Calculated properties

freestanding (011)-oriented HfO₂ thin film 8 cation layers thick, cut from the ferroelectric orthorhombic Pca2_1 phase, polar c axis, 37 Å² surface cell with 2 H₂O adsorbed per face and 1 H⁺ moved from the P+ face to the P− face | r²SCAN+rVV10 (remark: not checked against measurements) | mean cation Bader charge in cation layer 7 (counted from the polarization's positive face): 2.66 e | mean cation Bader charge in cation layer 8 (counted from the polarization's positive face): 2.64 e
freestanding (011)-oriented Hf₀.₅Zr₀.₅O₂ thin film 8 cation layers thick, cut from the ferroelectric orthorhombic Pca2_1 phase, polarized along c, alternating planes of hafnium and zirconium, ion pairs added at 1 per 37 Å², Cl⁻ on the positive face and H⁺ on the negative face | r²SCAN+rVV10 (remark: not checked against measurements) | mean cation Bader charge in cation layer 7 (counted from the polarization's positive face): 2.68 e | mean cation Bader charge in cation layer 8 (counted from the polarization's positive face): 2.62 e
a free-standing (111) film of 10 cation layers cut from polar orthorhombic (Pca21) ZrO2, polar axis c, with 4 H2O taken up on each face and 1 × (H⁺ taken off on the positive face and H⁺ added on the negative face) per 46 Å² cell | r²SCAN+rVV10 (remark: not checked against measurements) | mean cation Bader charge in cation layer 7 (counted from the polarization's positive face): 2.68 e | mean cation Bader charge in cation layer 8 (counted from the polarization's positive face): 2.68 e | mean cation Bader charge in cation layer 9 (counted from the polarization's positive face): 2.68 e | mean cation Bader charge in cation layer 10 (counted from the polarization's positive face): 2.68 e